DFT results

We ran r2SCAN meta-GGA on polar orthorhombic (Pca21) ZrO2 with Ni on 3.12% of the cation sites and compensating vacancies on 1.56% of the O sites (stress-free, one quasi-random Zr31NiO63 cell, uniform polarization reversal with oxygen crossing the cation planes, through Pbcm) (remark: not checked against measurements) and found that its polarisation switching barrier is 141.7 meV per formula unit, its reaction energy of polarization switching, E_final − E_initial, without dopant rearrangement is 0.0 meV per formula unit and its switched charge density along c divided by two (P_s) is 67.7 μC/cm².
We ran DFT (PBEsol) on HfO2 (Pca2₁) doped with Si at 6.25% of the cation sublattice (film orientation (111), +2% biaxial strain, single quasi-random Hf30Si2O64 supercell, lowest unconstrained path located for switching 32 formula units) (remark: not checked against measurements; the polar phase is strongly distorted; the path passes a structure below both polar states) and found that its polarisation switching barrier is 5.6 meV per formula unit.
We ran DFT (PBEsol) on (Ca, Si)-codoped w-GaN with Ca on 16.7% and Si on 16.7% of cation sites (no applied stress, one quasirandom Ga32Ca8Si8N48 supercell, lowest-energy route found for polarity inversion of 48 f.u., path unconstrained) (remark: not checked against measurements) and found that its polarisation switching barrier is 80.9 meV per formula unit.
When layer-ordered wurtzite AlN with Sc on 33.3% of cation sites, filling one basal plane after the next adjacent one (unstressed, Al32Sc16N48 simulation cell, polarization switching of 48 f.u. along the lowest unconstrained path identified) is calculated with DFT-LDA (remark: not checked against measurements), the polarisation switching barrier is 62.4 meV per formula unit.
We ran DFT-LDA on polar orthorhombic HfO2 doped with 6.25% Sc (cation-site basis) with both compensating (1.56%) and uncompensated (3.12%) vacancies on the O sites (zero stress, single Hf30Sc2O61 SQS, homogeneous polarization switching via Pbcm, O ions crossing the cation planes) (remark: not checked against measurements) and found that its polarisation switching barrier is 154.0 meV per formula unit, its reaction energy of polarization switching, E_final − E_initial, without dopant rearrangement is 15.9 meV per formula unit and its switched charge density along c divided by two (P_s) is 66.5 μC/cm².
We ran r2SCAN meta-GGA on (Zn, Si)-codoped w-AlN with Zn on 8.33% and Si on 8.33% of cation sites ((0001)-oriented film at 0% epitaxial strain, biaxial, one Al40Zn4Si4N48 special quasirandom structure, uniform switching through the hexagonal layered (h-BN-type) phase) (remark: not checked against measurements) and found that its polarisation switching barrier is 460.1 meV per formula unit, its reaction energy of polarization switching, E_final − E_initial, without dopant rearrangement is 0.7 meV per formula unit and its switched charge density along c divided by two (P_s) is 136.2 μC/cm².
We ran HSE06 on r2SCAN+rVV10 geometries on polar orthorhombic (Pca21) Hf0.5Zr0.5O2 with Gd on 6.25% of the cation sites and compensating vacancies on 1.56% of the O sites (film orientation (111), +2% biaxial strain, single quasi-random Hf15Zr15Gd2O63 supercell, lowest unconstrained path located for switching 32 formula units) (remark: not checked against measurements) and found that its polarisation switching barrier is 18.0 meV per formula unit.
When layer-ordered wurtzite ZnO with Mg on 50% of cation sites, filling one basal plane after the next adjacent one (homogeneous ferroelectric switching via the layered hexagonal (h-BN-like) state, Zn24Mg24O48 supercell, zero external stress) is calculated with DFT-LDA (remark: not checked against measurements), the polarisation switching barrier is 33.9 meV per formula unit and the reaction energy of polarization switching, E_final − E_initial, without dopant rearrangement is 0.0 meV per formula unit.
We ran r2SCAN+rVV10 on polar orthorhombic (Pca21) ZrO2 with Ca on 3.12% of the cation sites and compensating vacancies on 1.56% of the O sites (biaxially strained (0%) (111) film, single Zr31CaO63 SQS, coherent polarization reversal by exchange of the polar and nonpolar spacer layers) (remark: not checked against measurements) and found that its polarisation switching barrier is 41.8 meV per formula unit, its reaction energy of polarization switching, E_final − E_initial, without dopant rearrangement is 18.6 meV per formula unit, its switched charge density along c divided by two (P_s) is 49.2 μC/cm² and its P_s (⊥ film plane) is 28.7 μC/cm².
We ran DFT (PBEsol) on polar orthorhombic (Pca21) ZrO2 with Y on 6.25% of the cation sites and compensating vacancies on 1.56% of the O sites ((001) film at -1% biaxial strain, one quasi-random Zr30Y2O63 cell, uniform polarization reversal with the polar and spacer layers swapping roles) (remark: not checked against measurements) and found that its polarisation switching barrier is 34.1 meV per formula unit, its reaction energy of polarization switching, E_final − E_initial, without dopant rearrangement is 19.5 meV per formula unit and its switched charge density along c divided by two (P_s) is 50.9 μC/cm².
When polar orthorhombic (Pca21) Hf0.5Zr0.5O2 with Y on 6.25% of the cation sites and compensating vacancies on 1.56% of the O sites (film orientation (111), 0% biaxial strain, single quasi-random Hf15Zr15Y2O63 supercell, lowest unconstrained path located for switching 32 formula units) is calculated with r2SCAN meta-GGA (remark: not checked against measurements), the polarisation switching barrier is 41.4 meV per formula unit.
We ran HSE06 on r2SCAN+rVV10 geometries on orthorhombic Pca2_1 HfO2 with Y and Sc on 3.12% and 3.12% of the cation sites and compensating V_O on 1.56% of the O sites (zero external stress, single Hf30YScO63 SQS cell, concerted ferroelectric switching via tetragonal geometry) (remark: not checked against measurements) and found that its polarisation switching barrier is 62.7 meV per formula unit.
We ran HSE06 on r2SCAN+rVV10 geometries on cation-deficient wurtzite Al0.75Sc0.25N with 4.17% of cation sites vacant to compensate Ti on 12.5% of cation sites (no applied stress, one quasirandom Al28Sc12Ti6N48 supercell, lowest-energy route found for polarity inversion of 48 f.u., path unconstrained) (remark: not checked against measurements; the saddle is unconfirmed) and found that its polarisation switching barrier is 23.8 meV per formula unit.
When polar orthorhombic (Pca21) HfO2 with Sr on 3.12% of the cation sites and compensating vacancies on 1.56% of the O sites ((001) film at -3% biaxial strain, one quasi-random Hf31SrO63 cell, uniform polarization reversal with the polar and spacer layers swapping roles) is calculated with DFT (PBEsol) (remark: not checked against measurements), the polarisation switching barrier is 83.3 meV per formula unit, the reaction energy of polarization switching, E_final − E_initial, without dopant rearrangement is 30.2 meV per formula unit and the switched charge density along c divided by two (P_s) is 58.6 μC/cm².
We ran r2SCAN+rVV10 on polar o-phase HfO2 with Ce replacing 12.5% of the cations plane by plane, in adjacent cation planes normal to its a axis (free of stress, Hf28Ce4O64 per cell, coherent 180° polarization switching through the tetragonal (t) phase) (remark: not checked against measurements; the tetragonal structure is no minimum here, so the path may pass by others) and found that its polarisation switching barrier is 62.5 meV per formula unit, its reaction energy of polarization switching, E_final − E_initial, without dopant rearrangement is -0.1 meV per formula unit and its switched charge density along c divided by two (P_s) is 51.0 μC/cm².
We ran DFT-LDA on polar orthorhombic (Pca21) Hf0.5Zr0.5O2 with Al on 6.25% of the cation sites and compensating vacancies on 1.56% of the O sites ((001) film, -2% biaxial strain, Hf15Zr15Al2O63 SQS cell, homogeneous polarization switching via the tetragonal phase) (remark: not checked against measurements) and found that its polarisation switching barrier is 56.6 meV per formula unit, its reaction energy of polarization switching, E_final − E_initial, without dopant rearrangement is 42.9 meV per formula unit and its switched charge density along c divided by two (P_s) is 53.1 μC/cm².
We ran DFT-LDA on wurtzite Al0.67Sc0.33N doped with 8.33% Ga on the cation sites (film orientation (0001), +2% biaxial strain, single quasi-random Al28Sc16Ga4N48 supercell, lowest unconstrained path located for switching 48 formula units) (remark: not checked against measurements) and found that its polarisation switching barrier is 53.0 meV per formula unit.
We ran DFT (PBEsol) on polar orthorhombic (Pca21) HfO2 with Ce on 6.25% of the cation sites ((001) film at -2% biaxial strain, one quasi-random Hf30Ce2O64 cell, lowest unconstrained path found for polarization reversal in 32 formula units) (remark: not checked against measurements; the path passes a structure below both polar states) and found that its polarisation switching barrier is 34.0 meV per formula unit.
We ran DFT (PBEsol) on polar orthorhombic (Pca21) HfO2 with La on 12.5% of the cation sites and F on 6.25% of the anion sites (stress-free, one quasi-random Hf28La4O60F4 cell, uniform polarization reversal with the polar and spacer layers swapping roles) (remark: not checked against measurements; another path to the same state is lower) and found that its polarisation switching barrier is 89.5 meV per formula unit.
When HfO2 (Pca2₁) doped with Ce at 25% of the cation sublattice (stress-free, one SQS (Hf24Ce8O64), homogeneous switching, polar layers become spacers and spacers become polar) is calculated with r2SCAN meta-GGA (remark: not checked against measurements), the polarisation switching barrier is 33.6 meV per formula unit, the reaction energy of polarization switching, E_final − E_initial, without dopant rearrangement is 13.7 meV per formula unit and the switched charge density along c divided by two (P_s) is 40.4 μC/cm².
We ran r2SCAN+rVV10 on Hf0.5Zr0.5O2 (Pca2₁) doped with Ti at 12.5% of the cation sublattice (no applied stress, one quasirandom Hf14Zr14Ti4O64 supercell, lowest-energy route found for polarity inversion of 32 f.u., path unconstrained) (remark: not checked against measurements; may be too low; the saddle is unconfirmed) and found that its polarisation switching barrier is 31.4 meV per formula unit.
We ran r2SCAN meta-GGA on polar orthorhombic (Pca21) Hf0.5Zr0.5O2 ((111) film at -1% biaxial strain, one quasi-random Hf16Zr16O64 cell, lowest unconstrained path found for polarization reversal in 32 formula units) (remark: not checked against measurements) and found that its polarisation switching barrier is 39.7 meV per formula unit.
When ZrO2 (Pca2₁) doped with Si at 6.25% of the cation sublattice (film orientation (001), -2% biaxial strain, single quasi-random Zr30Si2O64 supercell, lowest unconstrained path located for switching 32 formula units) is calculated with DFT (PBEsol) (remark: not checked against measurements; the path passes a structure below both polar states), the polarisation switching barrier is 6.0 meV per formula unit.
When wurtzite Al0.67Sc0.33N with Ge on 6.25% of the cation sites and compensating vacancies on 2.08% of the cation sites (stress-free, one quasi-random Al28Sc16Ge3N48 cell, lowest unconstrained path found for polarization reversal in 48 formula units) is calculated with DFT-LDA (remark: not checked against measurements), the polarisation switching barrier is 59.5 meV per formula unit.